Computed values

When an ordered monolayer of the silanetriol C18H40O3Si (O-H* + R-Si(OH)3 → O-Si(OH)2R* + H2O, R = octadecyl) on hydroxylated alpha-Al2O3(1-102), 4.1 terminal OH nm⁻² and 4.1 bridging OH nm⁻² (4.11 molecules per nm², 1 per cell) is calculated with optB88-vdW on rev-vdW-DF2 geometries (remark: not checked against measurements; the silanes aren't cross-linked), the reaction energy per molecule (from the uncoated surface and the gas, negative if favourable) is -3.87 eV.
When F diffusing interstitially in gold (Fm-3m) is calculated with r2SCAN (remark: not checked against measurements), the migration barrier for diffusion in three dimensions (without zero-point energy) is 0.37 eV and the migration barrier for diffusion in three dimensions (with zero-point energy) is 0.35 eV.
We ran r2SCAN on Zr_Ni in a-Ni55W45 (mean over sites) (remark: not checked against measurements; a learned potential made the glass; only 1 site gave a value; sites were chosen for an easy hop of the host's atom) and found that its binding energy to a neighbouring Ni vacancy (positive if they attract) is -0.69 eV.
When antipolar o-ZrO2 (Pbca) with 3.12% of cation sites occupied by Ca and 6.25% by Nb (stress-free, one quasi-random Zr29Nb2CaO64 cell) is calculated with r2SCAN+rVV10 (remark: not checked against measurements), the shortest edge of the pseudocubic cell is 5.028 Å, the middle edge of the pseudocubic cell is 5.084 Å and the longest edge of the pseudocubic cell is 5.257 Å.
We ran r2SCAN+rVV10 on the reaction Zn(C2H5)2(g) + H* → ZnC2H5* + C2H6(g) (exchange with a surface group; the molecule's C atom bonds to the surface group's H atom, and the rest of the molecule stays on the surface) at a surface Ga atom on hydrogen-terminated GaN(0001) surface (H on three top atoms in four, 1.05 nm² cell) (remark: not checked against measurements) and found that its adsorption energy before reaction (negative if bound) is -1.16 eV and its reaction energy (from the separated reactants to the separated products) is -1.05 eV.
We ran B3LYP-D4/C-PCM on the first transition state in the aqueous cleavage of the Si-N bond of Si(OH)3-NHSi(OH)3 (a cluster model of silicon nitride) by two HF (3 further explicit waters, etchant at 1 mol/L, its parts already together, associative path; at this point: Si-F forms and 2 H transfers) and found that its Si-N distance (bond to the leaving group) is 1.873 Å, its magnitude of the imaginary frequency is 214 cm-1, its Si-F distance (forming bond) is 2.309 Å and its angle between the forming bond and the bond to the leaving group is 171 degrees.
When the ligand transfer F* + Hacac → acac* + HF, which hands acac to a top Ga atom (originally bonded to 5 F) on amorphous form of GaF3 (1.39 nm² cell) is calculated with ωB97M-V//r2SCAN+rVV10 (remark: r2SCAN+rVV10 missed its lab check on barriers; a lower path may exist; one site of one small amorphous model), the activation barrier (from the adsorbed state) is 0.89 eV, the transition-state energy (relative to the separated reactants) is -0.68 eV and the reverse barrier (from an intermediate) is 0.50 eV.
When the silicon dangling-bond defect with one germanium, one oxygen and one silicon neighbor close to the interface of SiO2 on Si0.5Ge0.5(001) strained to the silicon lattice constant (0.7 Å into the Si0.5Ge0.5 from interface 2, total charge 0, reaction: Si• + H2O → Si-OH + H) is calculated with r2SCAN (remark: one path at one site in one model; the released atom ends up bonded, not free; the bonds that change differ from those named; only one step of a longer route, starting from an intermediate; not checked against measurements), the reverse barrier is 0.83 eV.
When an O atom (bonded to 1 In and 2 Ga; 2.82 Å from the defect) at interstitial H (charge -1; as H on metal; nearest metals Ga at 1.5 Å, Ga at 2.6 Å, Ga at 2.7 Å, In at 2.8 Å and Ga at 3.1 Å) in amorphous ternary oxide containing indium and gallium in a mole ratio of 1 to 5 is calculated with HSE06 on r2SCAN geometries (remark: such values missed their lab check; a learned potential made the glass; usually not the lowest form at this charge; includes a lasting rearrangement of the glass; the sign means little, as η is near 1), the quadrupole coupling C_Q of ¹⁷O is 5.10 MHz.
When Ca diffusion via vacancies in Mo3Al (Pm-3n) (on Mo's site, paired with a vacancy of Mo) is calculated with r2SCAN (remark: not checked against measurements; an upper bound; activation energies built on it missed their lab check), the migration barrier (along [010]) is 4.55 eV, the upper bound on the migration barrier (in all three dimensions) is 4.79 eV and the top of the highest hop in which the guest moves (above the lowest guest-vacancy pair) is 2.56 eV.
We ran rev-vdW-DF2 on an ordered monolayer of the alkyne C6H10 (Ge-H* + R-C≡CH → Ge-CH=CHR*, R = butyl) on (111) face of Ge with one Ge–H bond per top-layer atom (4.81 molecules per nm², 2 per cell) (remark: not checked against measurements) and found that its reaction energy per molecule (from the uncoated surface and the gas, negative if favourable) is -2.21 eV and its reaction energy per area (from the uncoated surface and the gas, negative if favourable) is -10.6 eV/nm².
We ran ωB97M-V/SMD//B3LYP-D4 on the aqueous cleavage of the Si-C bond of Si(OH)3-CF3 (a cluster model of a low-k film, as made or after a plasma) by HF (3 further explicit waters, etchant at 1 mol/L, associative path) (remark: this method missed its lab check) and found that its Gibbs energy barrier at 25 °C (largest rise from the reactants or any minimum reached first) is 78.8 kJ/mol, its log10 of the Eyring rate per bond in s⁻¹ (25 °C, 1 mol/L of etchant) is -1.0 and its log10 of the second-order Eyring rate constant per bond in L mol⁻¹ s⁻¹ (25 °C, dilute limit) is -0.7.
We ran r2SCAN on Be (P63/mmc) (in shear on (10-10) along [-12-10], other stresses relaxed) and found that its strain normal to the plane (at 1.4% shear strain) is 0.0 %, its strain normal to the plane (at 3.5% shear strain) is 0.2 %, its strain normal to the plane (at 7% shear strain) is 0.7 %, its strain normal to the plane (at 10.5% shear strain) is 1.6 %, its strain normal to the plane (at 12.2% shear strain) is 2.1 % and its strain normal to the plane (at 14% shear strain) is 2.6 %.
When the K–Al complex (K_{i}–Al_{Si}) in α-quartz silicon dioxide (charge +1, spin 1/2, about C1 symmetry, nucleus: Si with 4 O at 1.60 to 1.63 Å, 3.47 Å from the atom with the most spin) is calculated with PBEsol on HSE06 geometries (remark: HSE06, which gave the structure, may spread the hole too far; the isotropic part lacks core polarization), the isotropic ²⁹Si hyperfine coupling a is 12.0 MHz and the axial ²⁹Si hyperfine coupling b (A∥ = a + 2b) is 0.54 MHz.
We ran r2SCAN+rVV10 with HSE06 band edges on Rh on Mo's site in 3R-MoS2 (R3m) (in the growth that favours it most, with chemical potentials relative to the elements of -1.17 eV for Rh and -2.38 eV for Mo) (remark: not checked against measurements) and found that its formation energy with Fermi level at valence band top (charge +3) is 3.17 eV, its formation energy with Fermi level at valence band top (charge +2) is 2.67 eV, its formation energy with Fermi level at valence band top (charge +1) is 2.51 eV, its formation energy with Fermi level at valence band top (charge 0) is 2.86 eV, its formation energy with Fermi level at valence band top (charge -1) is 3.60 eV and its formation energy with Fermi level at valence band top (charge -2) is 4.96 eV.
We ran RPBE at r2SCAN's lattice on the N–C complex (N_{C}–C_{Si}) in zinc-blende silicon carbide (3C polytype, charge +1, C3v symmetry) and found that its mean distance from C to 3 C neighbours (for the defect's C) is 1.535 Å and its mean distance from N to 3 Si neighbours (for the defect's N) is 1.795 Å.
When an In atom (bonded to 5 O; 3.76 Å from the defect) at an O vacancy holding one H (charge -1; as H on metal; the missing O was bonded to 3 In and 1 Ga; nearest metals Ga at 1.8 Å, In at 2.2 Å, In at 2.4 Å, In at 2.5 Å and Ga at 3.4 Å) in amorphous indium gallium zinc oxide with an atomic ratio of In:Ga:Zn = 2:1:2 is calculated with HSE06 on r2SCAN geometries (remark: such values missed their lab check, which had only other elements; a learned potential made the glass; it may ionize in a larger cell; metals trap two of the electrons, and in HSE06 such forms are almost never as stable as charge +1), the quadrupole coupling C_Q of ¹¹⁵In is -210 MHz.
We ran harmonic transition-state theory on r2SCAN+rVV10//rev-vdW-DF2 on the dissociation of adsorbed Al(CH3)3 into adsorbed Al(CH3)2 and CH3 on Al-terminated Al3Ta(110) with 17.9 preadsorbed Ta atoms per nm² (1.4 nm² cell) (remark: the same calculation in rev-vdW-DF2 missed its lab check on clean surfaces' barriers; an adsorbed state may be short-lived; it may split as it lands; no saddle, as the path falls straight to the products) and found that its log10 of the forward rate constant in s⁻¹ (200 °C) is 10.6, its log10 of the forward rate constant in s⁻¹ (300 °C) is 11.0 and its log10 of the forward rate constant in s⁻¹ (400 °C) is 11.3.
When the C–Be complex (C_{B}–Be_{B}) in h-boron nitride (at the measured lattice, charge -1, spin 1/2, about Cs symmetry, nucleus: B with 3 N at 1.41 to 1.48 Å, 2.47 Å from the atom with the most spin) is calculated with HSE06 (remark: in a test radical the isotropic part was over 25% off the all-electron value), the principal ¹¹B hyperfine value (smallest in size) is 1.04 MHz, the principal ¹¹B hyperfine value (middle in size) is -1.30 MHz, the principal ¹¹B hyperfine value (largest in size) is 16.3 MHz and the core-polarization part of the isotropic ¹¹B hyperfine coupling is -8.73 MHz.
When the product adduct in the gas-phase ligand-exchange reaction of RhCl(CO)2 with In(CH3)3 to give Rh(CH3)(CO)2 and In(CH3)2Cl (singlet) is calculated with PW6B95-D3(BJ)//ωB97X-D3(BJ) (remark: not checked against measurements), the enthalpy at 298 K relative to the separated reactants is -170.2 kJ/mol.
We ran r2SCAN ΔSCF on r2SCAN+rVV10 geometries on a surface Hf atom (bonded to 5 O and H, and to C of the adsorbate; 0.8 Å below the adsorbate-free surface's top heavy atom) beside intact adsorbed ZnEt2 on pristine monoclinic HfO2(001) (coverage 0.95 per nm²) (remark: its lab check passed, but had no case like this; the surface is metastable, as it has a lower form; its calibration, in a metal, may not carry over; less sure for a transition metal in a compound) and found that its core-level Hf 4f7/2 binding energy (from the vacuum level of the adsorbate-free surface, calibrated to one measured line) is 22.36 eV.
We ran r2SCAN on HSE06 geometries on the H–vacancy complex (H_{i}–V_{Y}) in cubic yttrium(III) oxide (Ia-3) (charge -1, spin 1/2, on the Y site with 6 O at a mean 2.28 Å, about C1 symmetry, nucleus: Y with 6 O at 2.21 to 2.35 Å, 2.34 Å from the atom with the most spin) (remark: this charge is never the stable one; the isotropic part lacks core polarization) and found that its isotropic ⁸⁹Y hyperfine coupling a is 6.80 MHz and its axial ⁸⁹Y hyperfine coupling b (A∥ = a + 2b) is 0.18 MHz.
When gaseous InMe2(SiH3) (name: dimethyl(silyl)indium) is calculated with G0W0@ωB97X-D3(BJ)//ωB97X-D3(BJ), the binding energy of occupied level 1 (counted from the highest, with levels of like energy grouped) is 9.0 eV.
When an individual Hf atom on the (111) surface of Ag is calculated with transition-state theory on RPBE (remark: the same calculation in r2SCAN+rVV10 missed its lab check on barriers; functionals disagree on its spin; the prefactor is assumed, and may be tenfold off; only a scale, as the barrier is under 3 kT), the rate per path of hopping in the easiest direction (25 °C) is 1.9e+12 s⁻¹, the rate per path of hopping in the easiest direction (100 °C) is 3e+12 s⁻¹, the rate per path of hopping in the easiest direction (250 °C) is 5.5e+12 s⁻¹ and the rate per path of hopping in the easiest direction (400 °C) is 8.2e+12 s⁻¹.
We ran r2SCAN+rVV10//rev-vdW-DF2 on bond cleavage in CH3CH2I* to yield C2H5* and I* on Mo(110) with an acetylacetonate adlayer of 2.3 ligands nm⁻² (1.75 nm² cell, acac: acetylacetonate) (remark: not checked against measurements; the layer rearranges into a higher form than its reference, and a lower one may exist; the layer has a lower arrangement that the search missed) and found that its reaction energy (each species adsorbed separately) is -2.40 eV.
We ran r2SCAN+rVV10//rev-vdW-DF2 on the reaction SiH3OCH3* → SiH2OCH3* + H* on Si-terminated HfSi(210) (axes b < c < a) (remark: the same calculation in rev-vdW-DF2 missed its lab check) and found that its activation barrier from the adsorbed reactant is 0.19 eV and its energy of the transition state relative to the gas-phase reactant is -1.60 eV.
We ran harmonic transition-state theory on rev-vdW-DF2 on CF2O* dissociation to CFO* + F* at the (100) surface of iridium (remark: this method missed its lab check on barriers) and found that its log10 of the forward rate constant in s⁻¹ (200 °C) is 11.8, its log10 of the forward rate constant in s⁻¹ (300 °C) is 11.9, its log10 of the forward rate constant in s⁻¹ (400 °C) is 12.0, its log10 of the backward rate constant in s⁻¹ (300 °C, per site at unit coverages) is 4.0 and its log10 of the reaction probability per collision from the gas (300 °C) is -0.1.
When an O atom (bonded to 3 In and 1 Ga; 3.42 Å from the defect) at interstitial H (charge -1; as a hydroxyl; nearest metals Ga at 2.3 Å, Ga at 2.6 Å, In at 2.6 Å, In at 2.9 Å and Ga at 3.1 Å) in amorphous ternary oxide containing indium and gallium in a mole ratio of 1 to 1 is calculated with LAK on r2SCAN geometries (remark: such values missed their lab check; a learned potential made the glass; metals trap two of the electrons, and in HSE06 such forms are almost never as stable as charge +1; includes a lasting rearrangement of the glass), the quadrupole coupling C_Q of ¹⁷O is 1.56 MHz.
When a C vacancy near the interface of SiO2 on 4H-SiC(11-20) (0.7 Å into the 4H-SiC from interface 1, at a site bonded to 4 Si) is calculated with HISS (remark: one site in one model; the defect moves or rebonds away from this site; includes a wider rearrangement of the stack; the same calculation in HSE06 missed its lab check), the effective correlation energy U (charge 0) is 1.36 eV and the effective correlation energy U (charge -1) is 0.16 eV.
When one impact of a neutral 50 eV Ar atom on restructured a-Si3N4 with NH2 and NH (incident at 75° from the normal, on a line that passes 0.93 Å from H 0.8 Å below the top and 1.55 Å from N 1.4 Å below the top, slab at 0 K) is calculated with r2SCAN molecular dynamics (remark: one trajectory, not a mean; a learned potential made the glass), the greatest depth of the Ar (below the host's highest atom, negative above it) is -0.14 Å, the closest approach of the projectile to any H atom is 1.54 Å, the closest approach of the projectile to any N atom is 1.87 Å, the closest approach of the projectile to any Si atom is 2.86 Å, the greatest recoil energy of any of the slab's Si atoms is 1.62 eV and the greatest recoil energy of any of the slab's N atoms is 1.91 eV.
When an O atom (in C4H11O3Si; bonded to H and Si; accepting an H bond from O, donating an H bond to O) of the adsorbed product of the step O-Si(OEt)3* + H2O → O-Si(OH)(OEt)2* + EtOH (earlier: Si(OEt)4 binds at O-H and loses OEt as EtOH) on amorphous InGaZnO4 with 6.9 OH per nm² (coverage 0.86 per nm²) is calculated with r2SCAN ΔSCF on r2SCAN+rVV10 geometries (remark: not checked against measurements; one small patch, and a learned potential made the glass; the surface is metastable, as it has a lower form; the product may have lower forms), the core-level O 1s binding-energy shift (relative to O bonded to 2 H in gaseous H2O) is -3.55 eV, the initial-state part of the O 1s shift (relative to O bonded to 2 H in gaseous H2O) is -0.83 eV and the final-state (screening) part of the O 1s shift (relative to O bonded to 2 H in gaseous H2O) is -2.72 eV.
When interstitial O near the interface of orthorhombic HfO2(100) on amorphous SiO2 (5.6 Å into the orthorhombic HfO2 from interface 2, bonded to 3 Hf + 1 O at charge 0, bonded to 3 Hf at charge -2) is calculated with TASK (remark: one site in one model; the same calculation in HSE06 missed its lab check), the effective correlation energy U (charge -1) is -0.87 eV.